DFT results

r2SCAN+rVV10 shifted to the HSE06 gap gives CrMoS₂Se₂ [P6̄m2, hexagonal] a computed onset above band gap of 0.55 eV, an onset of direct absorption at 10 per μm of 0.82 eV, a direct absorption at 589 nm of 16 per μm and an efficiency of an ideal solar cell 0.5 μm thick by direct absorption of 1.8 %. r2SCAN shifted to the HSE06 gap predicts that Ag3Cl3F2 [Cm] has a computed onset above band gap of 0.16 eV, an onset of direct absorption at 10 per μm of 0.47 eV, a direct absorption at 589 nm of 40 per μm and an efficiency of an ideal solar cell 0.5 μm thick by direct absorption of 2.8 %.